First-principles data

gaseous TaF3(NH2)⁺ (singlet, cation of: amidotrifluorotantalum) was studied in ωB97X-D3(BJ), where its central atom–ligand distance d(Ta–F) equals 1.816 Å, its Ta–N separation equals 1.898 Å, its smallest F–Ta–F bond angle equals 108 deg, its largest fluorine–tantalum–fluorine bond angle equals 116 deg, its smallest ∠(F–Ta–N) equals 107 deg and its maximum F-Ta-N angle equals 108 deg.

the TaF₅ + N₂H₄ → Ta(NH₂NH)F₄ + HF TS (protolysis, gas phase) (via the spin-singlet route) was studied in ωB97X-D3(BJ), where its Ta···F separation in the bond undergoing cleavage equals 2.21 Å, its breaking-bond Ta-F MBO equals 0.42, its H···N separation in the bond undergoing cleavage equals 1.31 Å, its breaking-bond H-N MBO equals 0.38, its d(Ta–N) of the forming bond equals 2.17 Å and its forming-bond Ta-N Mayer BO equals 1.12.

Within ωB97X-D3(BJ), the exchange reaction TaF₅(g) + AlH(CH₃)₂(g) → TaHF₄(g) + Al(CH₃)₂F(g) is found to have an internuclear separation of the reacting Ta–F bond in the first reactant of 1.85 Å, a Mayer bond order of the reacting Ta-F bond in the first reactant of 1.07, a Hirshfeld partial charge on the Ta atom of the first reactant of 1.04 e, a length of the reacting Al–H bond in the second reactant of 1.59 Å, a MBO of the reacting Al–H bond in reactant 2 of 0.94 and a Hirshfeld charge of the aluminum atom in the second reactant of 0.55 e.

Within ωB97X-D3(BJ), a reaction intermediate of TaF₅ + TiCl₄ → TaClF₄ + TiCl₃F (ligand exchange, gas phase) (spin singlet, original and newly formed bonds coexisting) is found to have a distance between the Ta and F atoms whose bond is broken in the reaction of 2.00 Å, a Mayer bond order of the Ta–F bond broken in the reaction of 0.61, a distance between the Ti and Cl atoms whose bond is broken in the reaction of 2.62 Å, a Mayer bond order of the Ti–Cl bond broken in the reaction of 0.46, a r(Ta–Cl) for the bond made in the reaction of 2.43 Å and a Mayer bond order (MBO) of the Ta–Cl bond created during the reaction of 0.72.

the TaF₅ + HCOOH → Ta(HCOO)F₄ + HF TS (protolysis, gas phase) (via the spin-singlet route) was studied in ωB97X-D3(BJ), where its Ta···F separation in the bond undergoing cleavage equals 2.30 Å, its breaking-bond Ta-F MBO equals 0.31, its H···O separation in the bond undergoing cleavage equals 1.56 Å, its breaking-bond H-O MBO equals 0.09, its d(Ta–O) of the forming bond equals 2.13 Å and its forming-bond Ta-O Mayer BO equals 0.84.

Within ωB97X-D3(BJ), a reaction intermediate of TaF₅ + BH₃ → TaHF₄ + BH₂F (ligand exchange, gas phase) (spin singlet, original and newly formed bonds coexisting) is found to have a distance between the Ta and F atoms whose bond is broken in the reaction of 2.05 Å, a Mayer bond order of the Ta–F bond broken in the reaction of 0.52, a distance between the B and H atoms whose bond is broken in the reaction of 1.31 Å, a Mayer bond order of the B–H bond broken in the reaction of 0.56, a r(Ta–H) for the bond made in the reaction of 1.97 Å and a Mayer bond order (MBO) of the Ta–H bond created during the reaction of 0.40.

gaseous TaF4(NHMe)⁺ (doublet, cation of: tetrafluoro(methylamido)tantalum) was studied in ωB97X-D3(BJ), where its central atom–ligand distance d(Ta–F) equals 1.830 Å, its Ta–N separation equals 2.255 Å, its smallest F–Ta–F bond angle equals 97 deg, its largest fluorine–tantalum–fluorine bond angle equals 120 deg, its smallest ∠(F–Ta–N) equals 81 deg and its maximum F-Ta-N angle equals 178 deg.

the reactant complex of the gas-phase ligand exchange TaF5 + SiH3N(CH3)2 → Ta(N(CH3)2)F4 + SiH3F (singlet) was studied in ωB97X-D3(BJ), where its distance between the Ta and F atoms whose bond is broken in the reaction equals 1.90 Å, its Mayer bond order of the Ta–F bond broken in the reaction equals 0.95, its distance between the Si and N atoms whose bond is broken in the reaction equals 1.80 Å, its Mayer bond order of the Si–N bond broken in the reaction equals 0.87, its r(Ta–N) for the bond made in the reaction equals 2.33 Å and its Mayer bond order (MBO) of the Ta–N bond created during the reaction equals 0.44.